Computed values

| formula | space group | expt. | theory | heat of formation [eV per atom] |
|---|---|---|---|---|
| YLuO3 | P6_3/mmc | - | r2SCAN meta-GGA | -3.79 |
| 14H-SiC | P3m1 | SiC (β, cubic, F-43m): formation enthalpy = -65.3 kJ/mol, or -0.338 eV/atom (298 K) | r2SCAN meta-GGA | -0.30 |
| CeOs4P12 | Im-3 | - | r2SCAN meta-GGA | -0.72 |
| stannite SnCdAg2Se4 | - | SnCdAg2Se4 (orthorhombic, Cmc21): formation enthalpy = -300.8 kJ/mol (298 K, EMF) | r²SCAN+rVV10 | -0.38 |
| Sc4Ba3O9 | R-3 | - | r2SCAN meta-GGA | -3.52 |
| CaAl2Si6O16 | P1 | CaAl2Si6O16 (phase not stated): formation enthalpy = -1828 kcal/mol (298 K) | r2SCAN meta-GGA | -3.10 |
| Y2BiFeO7 | Imma | - | r²SCAN+U | -2.54 |
| Mg2SeS | P-4m2 | - | r2SCAN meta-GGA | -1.55 |
| Rh3InPbS2 | R-3m | - | r2SCAN meta-GGA | -0.55 |
| La5Ta2O12 | C2/m | - | r2SCAN meta-GGA | -3.56 |
| NbO(AsO4) | P4/n | - | r2SCAN meta-GGA | -2.11 |
| WInO4 | P2_1/c | - | r²SCAN+U | -2.04 |
| K2NaRhF6 | Fm-3m | - | r2SCAN meta-GGA | -2.65 |
| LaKO2 | R-3m | - | r2SCAN meta-GGA | -2.87 |
| O1-CoO2 | - | - | r²SCAN+U+rVV10 | -0.81 |
| W2InRbO8 | P-3m1 | - | r2SCAN meta-GGA | -2.25 |
| MoHfO4 | I4_1/amd | - | r²SCAN+U | -2.93 |
| CsCl-type LaIn | Pm-3m | - | r2SCAN meta-GGA | -0.64 |
| rock-salt HgTe | Fm-3m | HgTe (F-43m): formation enthalpy = -7.6 kcal/mol (298 K) | r²SCAN+rVV10 | -0.07 |
| LiClO4·3H2O | P6_3mc | formation enthalpy = -1298 kJ/mol for LiClO4(H2O)3 (298.15 K) | r²SCAN+rVV10 | -0.94 |
| NaFeSO4F | C2/c | - | r²SCAN+U | -2.01 |
| RuSc3C4 | C2/m | - | r2SCAN meta-GGA | -0.59 |
| GaCa3N3 | P6_3/m | - | r2SCAN meta-GGA | -0.96 |
| Fe2O5Te | P2_1/c | - | r²SCAN+U | -1.50 |
| Cu2SiTe2Se | Cmc2_1 | - | r2SCAN meta-GGA | -0.16 |
| Co3Rb2S4 | Ibam | - | r2SCAN meta-GGA | -0.84 |
| ZrSeS | P2_1/m | - | r²SCAN+rVV10 | -1.68 |
| VMg2F6 | P4_2/mnm | - | r²SCAN+U | -3.56 |
| TaTe4 | P4/mcc | - | r²SCAN+rVV10 | -0.28 |
| SrAu2S4O16 | Fddd | - | r2SCAN meta-GGA | -1.36 |
| Bi3TeO9B | P6_3 | - | r2SCAN meta-GGA | -1.55 |
| ZnBaOS | Cmcm | - | r2SCAN meta-GGA | -2.05 |